Simulation summary

W₂RhCu (space group #139) by GGA-PBEsol → B_0 279 GPa
In₃Ga₂AsP₄ (space group #160) by PET-MAD-S 1.6 (machine-learned potential) → B_0 66 GPa
ZrAuCd₂ (space group #123) by GGA-PBEsol → B_0 110 GPa
VPd₂Au (space group #123) by GGA-PBEsol → B_0 200 GPa
PtBr₃I (space group #12) by r2SCAN+D3(BJ) → B_0 26 GPa
VMo (space group Pm-3m) by HSE → B_0 251 GPa
ordered Sn₀.₇₅Si₀.₂₅O₂ (space group #71) by GGA-PBEsol → B_0 205 GPa
Ca₂MgNAs (space group #123) by GGA-PBEsol → B_0 72 GPa